formula; symmetry; case; functional; remark; theoretical E_g [eV]
intermetallic Sr3CaBi2; Immm; -; r²SCAN; -; 0.06
FePd2Te; I4/mmm; -; r²SCAN; -; 0.00
CuS (copper sulfide); Pmmn; -; GGA-PBE; -; 0.00
Cd3FeS4O16; Pm; -; r²SCAN; -; 1.29
CdVF4; I41md; -; HSE; -; 1.36
Ho2Ni3Ge (holmium nickel germanide); R-3m; -; r²SCAN; 4f levels left out; 0.00
NaHF(BF4); Cc; start: r²SCAN; GW (G0W0@r²SCAN); -; 13.55
LuAlWO6 (lutetium aluminum tungsten oxide); P312; -; HSE; -; 4.59
Hg3F2 (mercury fluoride); Pa-3; -; HSE; -; 2.39
BaBOF3; P41212; -; r²SCAN; -; 8.03
KTbS2; R-3m; -; HSE; 4f levels left out; 3.12
SnAs2O7; C2; -; r²SCANh; -; 4.29
Na2Ca3Sb4 (sodium calcium antimonide); P21/c; -; r²SCAN+rVV10; -; 0.75
MgTi2B6 (magnesium titanium boride); P6/mmm; -; GGA-PBE; -; 0.00
SiPN3; Cc; -; DD-r²SCANH; -; 6.96
Na4Ti3O8 (sodium titanium oxide); F222; -; HSE; -; 3.89